Computed values

Q: What does r²SCAN+rVV10 give for K2CuTe2 [No. 12]?
A: The formation energy from the elements is -0.78 eV atom⁻¹.

Q: What does r²SCAN + SOC give for Sr3AlHO4 [No. 140]?
A: The SOC-induced valence-band spin splitting is 0.00 meV, the valence-band spin-splitting strength αv is 0.00 eV Å, the spin-splitting energy ΔE (CB) is 0.00 meV and the conduction-band spin-splitting constant α is 0.00 eV Å.

Q: What does r²SCAN give for Ba4GaSn3 [Pmm2]?
A: The spin polarization of the current is 2 %.

Q: What does r²SCAN + SOC give for K3NbO3S [P21/m]?
A: The r2SCAN+SOC band gap is 4.02 eV.